First-principles data

According to PET-OMat-S+D3(BJ) (machine-learned potential), Sc2In2AlN5 [R-3m] (at 4.5 GPa) has an orientation-averaged phonon thermal conductivity at 300 K of 10.99 W/mK, a basal-plane (⊥ c) lattice thermal conductivity at T = 300 K of 11.91 W/mK, a c-axis phonon thermal conductivity κph at T = 300 K of 9.145 W/mK and an average κL at 300 K (isotopically pure) of 11.00 W/mK. According to PET-OMat-S (machine-learned potential), BeZnSi2Sb3P [P1] has a volume of 24.2 Å³ per atom. At the DD-RSH-CAM level, Mg2ZnO3 [Immm] (shear strain of +1.2% between the [010] and [100] directions) shows a theoretical minimum direct band gap of 6.823 eV. According to DFT-PBEsol, Na3PS4 [Pmn2_1] has a static relative permittivity of 5.9. According to HSE06+BSE, Ta2O5 [Cmmm] (shear strain of +3.6% between the [100] and [010] directions) (remark: doubtful: the reference from which the result counts may be unsound) has an Eb (lowest direct exciton) of 0.537 eV. At the r²SCAN+D3(BJ)-ATM level, WTiZrSnS8 [P-1] shows a volume of 21.6 Å³ per atom. At the DFT-PBEsol level, VMoSi3Ge [Cm] (+4.5% (100) biaxial strain) shows a lowest zone-centre optic mode frequency (negative when imaginary) of 154.1 cm^-1. At the SevenNet-0 (machine-learned potential) level, TiGeN2O [Cc] shows a lowest zone-centre optic mode frequency (negative when imaginary) of 105.4 cm^-1.